First-principles data

- gas-phase reaction SiBr4 + CH3C(O)OH → SiBr3OC(CH3)(O) + HBr: transition-state theory with Eckart tunneling on r2SCAN-D4//ωB97X-D3(BJ) (remark: the same calculation in ωB97M-V missed its lab check on rates; part of the path wasn't followed, so the barrier may be higher) decadic logarithm of the reaction rate constant in cm³ per molecule per second at 100 °C in the high-pressure limit -21.6, decadic logarithm of the reaction rate constant in cm³ per molecule per second at 200 °C in the high-pressure limit -20.2, decadic logarithm of the reaction rate constant in cm³ per molecule per second at 300 °C in the high-pressure limit -19.3, decadic logarithm of the reaction rate constant in cm³ per molecule per second at 400 °C in the high-pressure limit -18.6
- In on Hf's site near the interface of amorphous HfO2 on amorphous InGa3Zn2O8, 0.6 Å into the amorphous HfO2 from interface 2, at a site bonded to 6 O: HSE06 hybrid DFT (remark: one site in one model; a metastable level; this method missed its lab check) thermodynamic transition level ε(0/-1) relative to the valence band maximum of amorphous InGa3Zn2O8 0.95 eV, trap depth below the conduction band of amorphous InGa3Zn2O8, 0/-1 transition 1.91 eV, thermodynamic transition level ε(0/-1) relative to the valence band maximum of amorphous HfO2 0.88 eV, trap depth below the conduction band of amorphous HfO2, 0/-1 transition 4.67 eV